DFT results

HSE06 gives Ag_W point defect in suspended monolayer 2H-WSe2 (remark: the spin is unsure; such sites, shapes and spins missed their lab check) a net spin magnetic moment (q = +1) of 2 Bohr magnetons, a net spin magnetic moment (q = 0) of 5 Bohr magnetons, a net spin magnetic moment (q = -1) of 4 Bohr magnetons and a net spin magnetic moment (q = -2) of 3 Bohr magnetons. rev-vdW-DF2 on r2SCAN+rVV10 geometries predicts that one Cl atom on free-standing pristine monolayer 1H-WS2 (at the transition state for passing through) has a total magnetization of 1 Bohr magnetons. HSE06 predicts that Al on B's site in free-standing monolayer h-BN (remark: such sites, shapes and spins missed their lab check) has a net spin magnetic moment (q = 0) of 0.0 Bohr magnetons, a d_NN(Al–N), q = 0 of 1.72 Å, a q_Bader(Al), charge state 0 of 2.46 e, a net spin magnetic moment (q = -1) of 1 Bohr magnetons, a d_NN(Al–N), q = -1 of 1.82 Å and a q_Bader(Al), charge state -1 of 1.71 e. HSE06 gives an O vacancy with added 2 F near the interface of amorphous HfO2 on amorphous In2O3 (1.0 Å into the amorphous HfO2 from interface 1) (remark: one site in one model) an integrated spin density in charge state 0 of 0.00 Bohr magnetons. HSE06+D3(BJ) predicts that V_S near the interface of amorphous HfO2 deposited on monolayer WS2 (1.5 Å into monolayer WS2 from interface 2, site bonded to 3 W) (remark: one site in one model) has an integrated spin density in charge state 0 of 0.00 Bohr magnetons and a R_min(W-W) across the vacancy (charge 0) of 3.03 Å. HSE06 gives Au_S point defect in suspended monolayer 2H-MoS2 (remark: such sites, shapes and spins missed their lab check) a net spin magnetic moment (q = -1) of 2 Bohr magnetons, a d_NN(Au–Mo), q = -1 of 2.75 Å and a q_Bader(Au), charge state -1 of -0.21 e. HSE06-D3(BJ) on r2SCAN+rVV10 geometries predicts that a single H atom on a pristine freestanding h-BN monolayer (as landed) has a total magnetization of 1 Bohr magnetons and a calculated Γ-point energy gap E_g in a supercell with 72 sheet atoms of 5.08 eV. HSE06 gives a Ga dangling bond (backed by three N) with added Cl near the interface of Al2O3 on Al0.25Ga0.75N(0001) (0.8 Å into the Al0.25Ga0.75N from its (0001) gallium-face interface with Al2O3 (interface 1)) (remark: one site in one model) an integrated spin density in charge state 0 of 0.00 Bohr magnetons, a distance from the Cl atom to its nearest bonded neighbor, Ga, in the 0 charge state of 2.175 Å and a q_IAO(Cl), charge state 0 of -0.19 e. HSE06 gives an O vacancy near the interface of SiO2 on Si(110) (0.2 Å into the amorphous SiO2 from interface 1, at a site bonded to 2 Si) (remark: one site in one model) an integrated spin density in charge state +1 of 1 Bohr magnetons, a R_min(Si-Si) across the vacancy (charge +1) of 4.47 Å and a largest atomic Hirshfeld spin population, on Si, charge state +1 of 0.57 Bohr magnetons. HSE06 gives Ti_Mo–V_Se complex in free-standing monolayer 2H-MoSe2 (remark: the spin is unsure; such sites, shapes and spins missed their lab check) a net spin magnetic moment (q = +1) of 1 Bohr magnetons and a net spin magnetic moment (q = 0) of 2 Bohr magnetons. HSE06 gives an adatom of N on the S face on free-standing monolayer MoSSe (Janus 2H) (remark: the same atoms are lower as another defect; such sites, shapes and spins missed their lab check) a net spin magnetic moment (q = +1) of 0.0 Bohr magnetons, a d_NN(N–S), q = +1 of 1.57 Å, a q_Bader(N), charge state +1 of -1.35 e, a net spin magnetic moment (q = 0) of 1 Bohr magnetons, a d_NN(N–S), q = 0 of 1.59 Å and a q_Bader(N), charge state 0 of -1.42 e. HSE06 predicts that a complex of one oxygen vacancy and one added fluorine atom near the boundary between an amorphous Al2O3 film and bixbyite-phase In2O3(001) (z = 1.2 Å into amorphous Al2O3, with z = 0 at interface 1) (remark: one site in one model) has an integrated spin density in charge state +1 of 0.00 Bohr magnetons, a distance from the F atom to its nearest bonded neighbor, Al, in the +1 charge state of 1.732 Å and a q_IAO(F), charge state +1 of -0.54 e. HSE06 predicts that interstitial H near the interface of amorphous Al2O3 on β-Ga2O3(-201) (within amorphous Al2O3, 1.1 Å off interface 2, attached to 1 O in charge state q = +1, to 1 Ga in charge state q = -1) (remark: one site in one model) has an integrated spin density in charge state +1 of 0.00 Bohr magnetons, a distance from the H atom to its nearest bonded neighbor, O, in the +1 charge state of 0.971 Å and a q_IAO(H), charge state +1 of 0.40 e. HSE06 gives O2 on Se's site in free-standing monolayer InSe (remark: such sites, shapes and spins missed their lab check) a net spin magnetic moment (q = +2) of 0.0 Bohr magnetons, a net spin magnetic moment (q = +1) of 1 Bohr magnetons, a net spin magnetic moment (q = 0) of 0.0 Bohr magnetons, a net spin magnetic moment (q = -1) of 1 Bohr magnetons and a net spin magnetic moment (q = -2) of 0.0 Bohr magnetons. HSE06 gives N on O's site with added F near the interface of amorphous Al2O3 on amorphous InGaZnO4 (2.5 Å into the amorphous InGaZnO4 from interface 1) (remark: one site in one model) an integrated spin density in charge state -1 of 1 Bohr magnetons and a largest atomic Hirshfeld spin population, on N, charge state -1 of 0.67 Bohr magnetons. RPBE-D3(0) on r2SCAN+rVV10 geometries predicts that an isolated N atom on a suspended pristine bilayer of hexagonal SiO2 (translocation transition state) has a total magnetization of 3 Bohr magnetons. HSE06 gives Cl on Zr's site in free-standing monolayer ZrNCl (β) (remark: the same atoms are lower as another defect; such sites, shapes and spins missed their lab check) a net spin magnetic moment (q = +2) of 1 Bohr magnetons, a net spin magnetic moment (q = +1) of 0.0 Bohr magnetons, a net spin magnetic moment (q = 0) of 1 Bohr magnetons, a net spin magnetic moment (q = -1) of 0.0 Bohr magnetons and a net spin magnetic moment (q = -2) of 1 Bohr magnetons. HSE06 predicts that interstitial H near the interface of amorphous HfO2 on amorphous SiO2 (4.0 Å into the amorphous SiO2 from interface 2, bonded to 1 O at charge +1, bonded to 1 Si at charge -1) (remark: one site in one model; its depth differs with its charge) has an integrated spin density in charge state +1 of 0.00 Bohr magnetons, a distance from the H atom to its nearest bonded neighbor, O, in the +1 charge state of 0.983 Å and a q_IAO(H), charge state +1 of 0.44 e. HSE06 predicts that interstitial H near the a-HfO2/a-Al2O3 interface (within amorphous Al2O3, 4.6 Å off interface 2, attached to 1 O in charge state q = +1, to 2 Al in charge state q = -1) (remark: one site in one model) has an integrated spin density in charge state -1 of 0.00 Bohr magnetons, a distance from the H atom to its nearest bonded neighbor, Al, in the -1 charge state of 1.772 Å and a q_IAO(H), charge state -1 of -0.29 e. HSE06 gives a dangling-bond center Ga2Al≡As• near the interface between Al2O3 and an As-terminated GaAs(001) substrate (interface 2: GaAs(001)/Al2O3, lower GaAs face, As termination, 1.0 Å into GaAs) (remark: one site in one model) an integrated spin density in charge state -1 of 0.00 Bohr magnetons, a distance from the As atom to its nearest bonded neighbor, Ga, in the -1 charge state of 2.403 Å and a q_IAO(As), charge state -1 of -0.37 e. HSE06 gives an O vacancy near the interface of amorphous Al2O3 on amorphous In3GaZn2O8 (5.2 Å into the amorphous In3GaZn2O8 from interface 2, at a site bonded to 2 In + 2 Zn) (remark: one site in one model) an integrated spin density in charge state +1 of 1 Bohr magnetons, a R_min(Zn-Zn) across the vacancy (charge +1) of 2.65 Å and a largest atomic Hirshfeld spin population, on Zn, charge state +1 of 0.22 Bohr magnetons. HSE06 predicts that Mo_S point defect in suspended monolayer 2H-WS2 (remark: such sites, shapes and spins missed their lab check) has a net spin magnetic moment (q = -1) of 3 Bohr magnetons, a d_NN(Mo–W), q = -1 of 2.73 Å and a q_Bader(Mo), charge state -1 of 0.48 e. HSE06+D3(BJ) gives the H interstitial near the amorphous HfO2/monolayer WSe2 interface (0.3 Å into the monolayer WSe2 from interface 1, bonded to 1 O at charge +1, bonded to 1 Hf at charge -1) (remark: one site in one model) an integrated spin density in charge state 0 of 1 Bohr magnetons, a distance from the H atom to its nearest bonded neighbor, Hf, in the 0 charge state of 2.112 Å, a q_IAO(H), charge state 0 of -0.19 e and a largest atomic Hirshfeld spin population, on H, charge state 0 of 0.20 Bohr magnetons. HSE06 gives a Si dangling bond (backed by three Si) near the interface of HfO2 on Si(001) (0.7 Å into the Si from interface 2, the lower (001) face of Si against HfO2) (remark: one site in one model) an integrated spin density in charge state -1 of 0.00 Bohr magnetons, a nearest-neighbor distance of the Si atom, to Si, charge state -1 of 2.354 Å and a q_IAO(Si), charge state -1 of -0.39 e. r²SCAN predicts that a single Al interstitial in amorphous SiOₓ, x = 1.75 (in charge state +1, mean value across supercells) (remark: the glass is a bond-switching model) has a M_tot (initial state of migration) of 0 Bohr magnetons, a NN distance of Al (initial state, IS, of the migration path) of 1.69 Å and a strain energy of the glass in the initial state of migration of 6.80 eV. HSE06 predicts that an adatom of S on free-standing monolayer 1T-HfS2 (remark: such sites, shapes and spins missed their lab check) has a net spin magnetic moment (q = +2) of 0.0 Bohr magnetons, a net spin magnetic moment (q = +1) of 1 Bohr magnetons, a net spin magnetic moment (q = 0) of 0.0 Bohr magnetons, a net spin magnetic moment (q = -1) of 1 Bohr magnetons and a net spin magnetic moment (q = -2) of 0.0 Bohr magnetons. HSE06 gives V_O–N complex near the a-HfO2/a-In3GaZn2O8 interface (z = 2.9 Å into amorphous In3GaZn2O8, with z = 0 at interface 1) (remark: one site in one model) an integrated spin density in charge state 0 of 1 Bohr magnetons, a distance from the N atom to its nearest bonded neighbor, Ga, in the 0 charge state of 1.969 Å, a q_IAO(N), charge state 0 of -0.66 e and a largest atomic Hirshfeld spin population, on N, charge state 0 of 0.73 Bohr magnetons. HSE06 gives an N vacancy with added S near the interface of SiO2 on Si3N4 (z = 1.1 Å into amorphous SiO2, with z = 0 at interface 1) (remark: one site in one model) an integrated spin density in charge state -1 of 0.00 Bohr magnetons, a distance from the S atom to its nearest bonded neighbor, Si, in the -1 charge state of 2.067 Å and a q_IAO(S), charge state -1 of -0.43 e. HSE06 predicts that Co on Te's site in free-standing monolayer 2H-MoTe2 (remark: the spin is unsure; may be a broken-symmetry spin state; such sites, shapes and spins missed their lab check) has a net spin magnetic moment (q = 0) of 1 Bohr magnetons. r²SCAN gives a single Cu interstitial in amorphous SiOₓ, x = 1.75 (in charge state 0, mean value across supercells) (remark: the glass is a bond-switching model) a M_tot (initial state of migration) of 1 Bohr magnetons, a NN distance of Cu (initial state, IS, of the migration path) of 2.12 Å and a strain energy of the glass in the initial state of migration of 0.41 eV. HSE06 gives V_O defect in the interface region of Al2O3 on GaN(0001) (depth 1.1 Å in a-Al2O3 from interface 2 with the N face (000-1) of GaN, site with 3 Al neighbours) (remark: one site in one model; the defect moves or rebonds away from this site) an integrated spin density in charge state -1 of 1 Bohr magnetons, a R_min(Al-Al) across the vacancy (charge -1) of 2.99 Å and a largest atomic Hirshfeld spin population, on Ga, charge state -1 of 0.20 Bohr magnetons. r²SCAN predicts that one extra Na atom in amorphous SiC:H containing 42% H (in charge state +1, mean value across supercells) (remark: the glass is a bond-switching model) has a saddle-point net spin moment for migration of 0 Bohr magnetons, a Na nearest-neighbor distance at the top of the migration barrier of 1.98 Å and a host strain energy at the saddle point of the hop of 0.37 eV.